DFT results

We ran optB86b-vdW on gallium on the tin site in CaSn2Br6 (No. 12) (1/6 substitution) (remark: doubtful: it includes the strain energy of another functional's geometry) and found that its substitution energy is 0.90 eV.
When hafnium on the zirconium site in Zr4NbC4 (No. 87) (1/16 substitution) is calculated with HSE06 hybrid DFT, the substitution energy is -0.03 eV.